Computed values

Task: estimate the PET-MAD-S 1.6 (machine-learned potential) result for triclinic Mg3HgZn2S6 (space group No. 1) (ordered P1 structure with 50% unlike-atom pairs).
Answer: G_Hill 22.38 GPa, VRH-averaged elastic modulus E 60.01 GPa, maximum zone-centre phonon frequency ω_max of the modelled cell 373.5 cm-1, relative energy taking the Cm atomic ordering with 33% unlike-species pairs as zero -0.086 meV per atom, ν_H 0.341 and polycrystalline P-wave velocity 4.985 km/s

Q: What does r²SCAN+rVV10 give for monoclinic TaMo2Te6 (space group No. 12)?
A: The a-axis lattice constant is 15.52 Å, the lattice constant b is 3.570 Å, the cell parameter along the c axis is 9.649 Å, the mass density is 7.954 g/cm^3, the mean NN distance is 2.701 Å and the lattice parameter β (conventional cell) is 117.2 deg.

Q: What does GLLB-SC give for Zn6S2Te3Se (space group P1) (at 4 GPa)?
A: The calculated band-gap energy is 2.27 eV.

Q: What does r²SCAN give for tetragonal Ni4CoAl5 (space group No. 123) (using the Ni4AgAl5 cell parameters)?
A: The electronic density of states near the Fermi level (within about 0.2 eV) is 0.458 states/eV per atom.

Task: estimate the r²SCAN result for tetragonal AlMn (space group No. 123) (remark: not the ground state).
Answer: electronic density of states near the Fermi level (within about 0.4 eV) 1.153 states/eV per atom and highest spin moment of any atom 2.648 μB
In the lab, AlMn (τ, P4/mmm) shows an ordered moment of 1.94 μB (for Mn).

Task: estimate the HSE06 result for hexagonal GeAs2O7 (space group No. 176).
Answer: calculated smallest valence-to-conduction band gap at the same k-point 4.790 eV

Q: What does r²SCAN give for rhombohedral Pb7SSe5Te (space group No. 160) (-1.5% strain applied along the [0001] axis)?
A: The avg. transverse strain ε_T is 0.509 %.

Q: What does PET-MAD-S 1.6 (machine-learned potential) give for tetragonal TiV2Ge2 (space group No. 127)?
A: The volume per atom is 14.6 Å³/atom.

Task: estimate the mBEEF result for trigonal RuCoCu2Al6 (space group No. 156).
Answer: electronic density of states near the Fermi level (within about 0.2 eV) 0.345 states/eV per atom

Task: estimate the GGA-PBEsol result for stannite-type Cu2HgSnSe4 ((001)-plane biaxial strain: -1%).
Answer: energy relative to the unstrained structure 0.973 meV per atom and average in-plane normal stress (+ tensile, − compressive) -0.600 GPa

Q: What does N12 give for cubic UV2 (space group No. 227) (+1.5% strain applied along the [001] axis)?
A: The volume per atom is 15.9 Å³/atom.

Q: What does PET-OMAD-S (machine-learned potential) give for tetragonal Al4BP5 (space group No. 119)?
A: The ΔE_f is -0.40 eV/atom.